First-principles data

| crystal | system | method | remark | result |
|---|---|---|---|---|
| wurtzite aluminum nitride | Be–Hf complex (BeAl–HfAl), most stable geometry for each charge state | DD-r²SCAN | its two charges lie on unlike sites or axes; not checked against measurements | (+1/0) defect level above the top of the valence band 0.98 eV; pressure dependence of the (+1/0) level above EV, d(ET − EV)/dP -20 meV/GPa; pressure coefficient of the depth of the (+1/0) charge transition level below the conduction band edge 64 meV/GPa |
| (10-10) face of α-quartz SiO2 carrying 7.6 vicinal silanol groups per nm² | etch step (*O)2SiF2 + HCl(g) → (*O)SiClF2 + *OH (HCl breaking the Si-O back bond; once the site has reacted with 1 HF), 1.31 nm² surface cell | transition-state theory on HSE06-D3(BJ)//r²SCAN+rVV10 with a CCSD(T) cluster correction | r2SCAN+rVV10 missed its lab check on barriers | log10 of the rate of passage through the TS in s⁻¹ per free site from the gas-phase reactant at 1 Torr and 25 °C -22.3; log10 of the rate of passage through the TS in s⁻¹ per free site from the gas-phase reactant at 1 Torr and 250 °C -11.9; log10 of the rate of passage through the TS in s⁻¹ per free site from the gas-phase reactant at 1 Torr and 600 °C -6.3; log10 of the rate constant in s⁻¹ for passage from the adsorbed state through the TS at 25 °C -18.0; log10 of the rate constant in s⁻¹ for passage from the adsorbed state through the TS at 250 °C -5.3; log10 of the rate constant in s⁻¹ for passage from the adsorbed state through the TS at 600 °C 1.4 |